Within HSE06, the (C_Si + Zn_Si) complex in Si (lowest-energy configuration for each charge state) (remark: the spin is unsure) is found to have a relaxation volume (charge 0) of -20.4 Å³, a slope of the formation energy with tensile biaxial strain in the (001) plane (charge 0) of 157 meV/%, a slope of the formation energy with tensile strain under uniaxial stress along [110] (charge 0, minimum over orientations) of 33 meV/% and a slope of the formation energy with tensile strain under uniaxial stress along [110] (charge 0, maximum over orientations) of 114 meV/%.
Within RPBE, Co diffusion along the coincidence interface of Ru(0001) with β-Si3N4(0001) (25:3 coincidence cell, rotation angle 30°, Si3N4 strained by 2.6% and 2.6%) (remark: the same calculation in r2SCAN missed its lab check; an idealized interface) is found to have a segregation energy from its most stable site in bulk Ru (negative if bound) of -0.65 eV.
The Pd_Ga defect in CuAu-type InGaAs2 (μ_tot(q = +1) = 0 μB, μ_tot(q = 0) = 1 μB) was studied in DD-r2SCAN + one-dimensional multiphonon theory with HSE06 coupling (remark: such values missed their lab check badly, and real capture can be far faster), where its direct multiphonon capture cross-section at 300 K (hole capture at charge 0) equals 1.7e-14 cm².
The (C_As + V_B) complex in cubic BAs (space group F-43m) (lowest-energy configuration for each charge state) was studied in DD-r2SCAN (remark: not checked against measurements), where its relaxation volume (charge 0) equals -12.3 Å³, its slope of the formation energy with tensile biaxial strain in the (001) plane (charge 0) equals 172 meV/%, its slope of the formation energy with tensile strain under uniaxial stress along [110] (charge 0, minimum over orientations) equals 43 meV/% and its slope of the formation energy with tensile strain under uniaxial stress along [110] (charge 0, maximum over orientations) equals 125 meV/%.
Within PBEsol, Mg-Ti co-doped wurtzite GaN with 16.7% Mg and 16.7% Ti on the cation sites ((0001) film, -2% biaxial strain, Ga32Mg8Ti8N48 SQS cell, homogeneous polarization switching via the h-BN-like structure) (remark: the same calculation in r2SCAN+rVV10 missed its lab check; real films switch at far lower fields) is found to have an intrinsic coercive field from the path's steepest slope (forward) of 36.1 MV/cm and an intrinsic coercive field from the path's steepest slope (backward) of 35.5 MV/cm.
The reaction Y-O-H* + Sn(NMe2)4 → Y-O-Sn(NMe2)3* + HNMe2 (next cycle's ligand exchange; following O-H* + YCp3 → O-Y(C5H5)2* + CpH and then O-Y(C5H5)2* + H2O → O-Y(C5H5)(OH)* + CpH and then O-Y(C5H5)(OH)* + H2O → O-Y(OH)2* + CpH; the grafted Y is bonded to three O and one OH of the surface) on α-cristobalite SiO2(101) with 4.9 single silanols per nm² (1.63 nm² cell) was studied in r2SCAN+rVV10 (remark: this method missed its lab check on barriers; a barrierless path may exist; a surface group had already gained or lost an atom, unlike in the equation; the starting fragment isn't quite the equation's), where its activation barrier (from the adsorbed state) equals 0.34 eV, its transition-state energy (relative to the separated reactants) equals -1.61 eV, its reverse barrier (from the adsorbed products) equals 1.16 eV and its overall barrier (largest rise from any state to a later one, desorption included) equals 1.12 eV.
The reaction N-SiF3* + NH3 → N-SiF2(NH2)* + HF (co-reactant's ligand exchange; following N-H* + SiF4 → N-SiF3* + HF; the grafted Si is bonded to one NH of the surface) on β-Si3N4(0001) slab with 6.0 NH2 and 6.0 NH surface sites per nm² (simulation cell of area 1.50 nm²) was studied in HSE06-D3(BJ)//r2SCAN+rVV10 with a ωB97M-V cluster correction (remark: r2SCAN+rVV10 missed its lab check on barriers), where its activation barrier (from the adsorbed state) equals 0.90 eV, its transition-state energy (relative to the separated reactants) equals 0.39 eV, its reverse barrier (from the adsorbed products) equals 0.23 eV and its overall barrier (largest rise from any state to a later one, desorption included) equals 1.36 eV.
The reaction Mn* + 2 Cl* + 2 H2O(g) → Mn vacancy + Mn(OH)2(g) + 2 HCl(g) at a top Mn atom (originally bonded to 5 Cl) on MnCl2(10-14) (1.58 nm² cell) was studied in r2SCAN+rVV10 (remark: this method missed its lab check on which materials etch), where its overall reaction energy per atom removed equals 4.60 eV.